We ran r2SCAN meta-GGA on Ti2FeCoSi [P4/nmm] and found that its net moment is 0.06 μB/atom.

When monoclinic CaVSiO$_{5}$ [No. 14] is calculated with r2SCAN meta-GGA, the net moment is 0.00 μB/atom.

When hexagonal CaZn$_{3}$S$_{4}$ [No. 194] is calculated with r2SCAN meta-GGA, the net moment is 0.00 μB/atom.

We ran r2SCAN+U on monoclinic Ga$_{3}$MoO$_{6}$ [No. 11] and found that its net moment is 0.00 μB/atom.